{"formula": "NiZnSb", "sg": "F-43m", "xc": "r²SCAN", "r2SCAN resistivity of a square wire of width 8 nm at 300 K [μΩ-cm]": 17.2}
{"formula": "tetragonal BaPt₂Cd₂", "sg": "I4/mmm, tetragonal", "xc": "r²SCAN", "r2SCAN resistivity of a square wire of width 8 nm at 300 K [μΩ-cm]": 29.8}
{"formula": "hexagonal Y₂Ga₂AlSi", "sg": "P6̄m2, hexagonal", "xc": "r²SCAN", "r2SCAN resistivity of a square wire of width 8 nm at 300 K [μΩ-cm]": 32.1}
{"formula": "beta-ThSi₂", "xc": "r²SCAN", "r2SCAN resistivity of a square wire of width 8 nm at 300 K [μΩ-cm]": 24.5}
{"formula": "Th3AlSi3H2", "sg": "P-62m", "xc": "r²SCAN", "r2SCAN resistivity of a square wire of width 8 nm at 300 K [μΩ-cm]": 150.6}
{"formula": "LaRu2Si2", "sg": "I4/mmm", "xc": "r²SCAN", "r2SCAN resistivity of a square wire of width 8 nm at 300 K [μΩ-cm]": 20.7}
{"formula": "tetragonal MgNi₂B₂", "sg": "I4/mmm, tetragonal", "xc": "r²SCAN", "r2SCAN resistivity of a square wire of width 8 nm at 300 K [μΩ-cm]": 21.5}
{"formula": "hexagonal ZrBe₅", "sg": "P6/mmm, hexagonal", "xc": "r²SCAN", "r2SCAN resistivity of a square wire of width 8 nm at 300 K [μΩ-cm]": 54.4}